Mn2Zr2CGe2 in I4/mmm, (100) surface, 3.8 Å film | DFT (PBEsol) | average DOS within approximately ±0.2 eV of the Fermi level: 1.020 states/eV per atom | degree of spin polarisation around EF: -41.48 % | largest on-site spin moment: 2.404 Bohr magnetons
MnFe3Co2 in Cmmm | DFT (PBEsol) | average DOS within approximately ±0.2 eV of the Fermi level: 0.784 states/eV per atom | degree of spin polarisation around EF: 48.30 % | G_VRH: 108.2 GPa | Hill-averaged Young's modulus: 279.5 GPa | largest on-site spin moment: 2.664 Bohr magnetons | ν_VRH: 0.292
TiTe2 in P63mc | r²SCAN+D3(BJ)-ATM+SOC | average DOS within approximately ±0.2 eV of the Fermi level: 0.451 states/eV per atom
(100) Ga6Sn surface in P4/nbm, film 8.6 angstroms in thickness | WC (remark: doubtful) | average DOS within approximately ±0.2 eV of the Fermi level: 0.392 states/eV per atom
(10-11) Hf4C3 surface in R-3m, film 5.6 angstroms in thickness | DFT (PBEsol) | average DOS within approximately ±0.2 eV of the Fermi level: 0.714 states/eV per atom
TaZn8 in I4/mmm | r²SCAN+rVV10+SOC | average DOS within approximately ±0.2 eV of the Fermi level: 0.381 states/eV per atom
WPd3, slab cut parallel to the (100) plane, ~9 Å thick ({0001} of the parent hexagonal lattice) | vdW-DF3-opt2 | average DOS within approximately ±0.2 eV of the Fermi level: 0.837 states/eV per atom
(10-10) MgLaAu2Zn2 surface in P-3m1, film 15.5 angstroms in thickness | AM05 | average DOS within approximately ±0.2 eV of the Fermi level: 0.617 states/eV per atom